Simulation summary

| Formula | Space group | System | Functional | Remark | Result |
|---|---|---|---|---|---|
| Sr2MnFeO6 | R3m | point defect V_O⁰, O-rich | r²SCAN+U | - | formation energy 1.11 eV |
| GaP containing 10^17.2 Be atoms/cm³, grown at 800 °C and anion richness 0.35 (0 = anion-poor, 1 = anion-rich) | - | - | HSE (33% exact exchange) defect energies in mass action | an upper limit | log10 of the compensating charge per cm³ 12 |